The neutral point defect Ge_Si (next to 3 Ge, 2 Si, 2 V and 3 W) in VWGeSi₃ [Amm2] (36-atom cell, from the pure elements) was studied in r²SCAN, where its E_form equals 0.64 eV.

Within GGA-PBEsol, the neutral point defect Sn_Te (next to 2 Ba and 4 Sn) in barium tin telluride BaSn₂Te₃ [Pmc2₁] (24-atom cell, from the pure elements) is found to have an E_form of 1.86 eV.

Within PET-OMat-S (machine-learned potential), the neutral point defect Sᵢ in GeBi₄S₇ [Cm] (36-atom cell, from the pure elements) (remark: doubtful: it includes the strain energy of another functional's geometry) is found to have an E_form of 1.13 eV.

The neutral point defect Vac_In in intermetallic CaMgIn [I4/mmm] (30-atom cell, from the pure elements) was studied in LDA (remark: doubtful: it includes the strain energy of another functional's geometry), where its E_form equals 1.19 eV.